cubic Hf$_4$N (Pm-3m, no. 221) by DFT (PBEsol) -> softest optical mode frequency at q = 0 (negative if unstable) 120.5 cm-1
rhombohedral In$_3$AlAs$_4$ (R3m, no. 160), +2.4% uniaxial strain along [11-20] by DFT-LDA -> softest optical mode frequency at q = 0 (negative if unstable) 36.12 cm-1
cubic Ba$_3$ZnO (Pm-3m, no. 221), on the lattice of Ca3ZnO by r2SCAN meta-GGA -> softest optical mode frequency at q = 0 (negative if unstable) -98.91 cm-1
rhombohedral Ba$_3$PtAu$_2$As$_3$ (R32, no. 155) by PET-OMat-S (machine-learned potential) -> softest optical mode frequency at q = 0 (negative if unstable) 56.09 cm-1
CoNiZn2 (P4/mmm) by SOGGA -> softest optical mode frequency at q = 0 (negative if unstable) 85.01 cm-1
tetragonal TiZr$_4$Zn$_3$ (P4/mmm, no. 123) by DFT (PBEsol) -> softest optical mode frequency at q = 0 (negative if unstable) 69.90 cm-1, phonon contribution to the basal-plane electrical resistivity at 300 K 58.39 micro-ohm cm, e-ph resistivity at 300 K (I ∥ c) 127.9 micro-ohm cm, dimensionless electron–phonon coupling λ$_{el}$-ph 0.821, electron MFP at 300 K 3.462 nm
CBrN (Pmmn), at 4 GPa by r2SCAN+D3(BJ) -> softest optical mode frequency at q = 0 (negative if unstable) 80.66 cm-1
rhombohedral SrGeF (R-3m, no. 166) by r2SCAN meta-GGA -> softest optical mode frequency at q = 0 (negative if unstable) 90.69 cm-1
Nb2H (C222) by PET-OMAD-S (machine-learned potential) -> softest optical mode frequency at q = 0 (negative if unstable) -52.23 cm-1
trigonal CdHfN$_2$ (P3m1, no. 156) by HISS -> softest optical mode frequency at q = 0 (negative if unstable) 70.89 cm-1
HgZn3S3Se (P3m1) by Stillinger-Weber (force field) -> softest optical mode frequency at q = 0 (negative if unstable) 45.31 cm-1
trigonal TaTiMo$_4$ (P-3m1, no. 164) by DFT (PBEsol) -> softest optical mode frequency at q = 0 (negative if unstable) 157.7 cm-1, phonon contribution to the basal-plane electrical resistivity at 300 K 8.726 micro-ohm cm, e-ph resistivity at 300 K (I ∥ c) 8.695 micro-ohm cm, dimensionless electron–phonon coupling λ$_{el}$-ph 0.355, electron MFP at 300 K 9.445 nm
Ag3In2 (P-3m1) by MACE-MPA-0 (machine-learned potential) -> softest optical mode frequency at q = 0 (negative if unstable) 46.12 cm-1
tetragonal Ba$_4$Hf$_3$O$_{10}$ (I4/mmm, no. 139) by r2SCAN+D3(BJ) -> softest optical mode frequency at q = 0 (negative if unstable) 52.16 cm-1, mean clamped-ion dielectric constant 4.213, n$_∞$ (orientational average) 2.053, optical anisotropy Δn (n$_e$ − n$_o$) 0.009
rhombohedral Cd$_7$Se$_6$Te (R3m, no. 160) by MACE-MPA-0 (machine-learned potential) -> softest optical mode frequency at q = 0 (negative if unstable) 17.41 cm-1
rhombohedral Ge$_3$Sn$_6$C (R3m, no. 160) by PET-OMAD-S (machine-learned potential) -> softest optical mode frequency at q = 0 (negative if unstable) 25.23 cm-1
monoclinic AlInGaBAs$_4$ (Pm, no. 6), at 1.5 GPa by r2SCAN meta-GGA -> softest optical mode frequency at q = 0 (negative if unstable) 58.41 cm-1
cubic YPt$_2$In (Fm-3m, no. 225) by SevenNet-0 (machine-learned potential) -> softest optical mode frequency at q = 0 (negative if unstable) 56.80 cm-1
Cd3ZnS3Te (R3m) by PET-OMAD-S (machine-learned potential) -> softest optical mode frequency at q = 0 (negative if unstable) 44.60 cm-1
tetragonal Pb$_2$AlNbO$_6$ (I4/m, no. 87) by SevenNet-l3i5 (machine-learned potential) -> softest optical mode frequency at q = 0 (negative if unstable) -32.59 cm-1
orthorhombic HfMoGe$_2$ (Imm2, no. 44) by HSE06 hybrid DFT -> softest optical mode frequency at q = 0 (negative if unstable) 79.58 cm-1
CrPt2Ni2 (C2/m) by SevenNet-0 (machine-learned potential) (remark: not the ground state) -> softest optical mode frequency at q = 0 (negative if unstable) 100.2 cm-1
CsCaI3 (Cmcm) by HSE06 hybrid DFT -> softest optical mode frequency at q = 0 (negative if unstable) 29.58 cm-1
HfRhPtMg (I-4m2) by PET-OMat-S (machine-learned potential) -> softest optical mode frequency at q = 0 (negative if unstable) 120.1 cm-1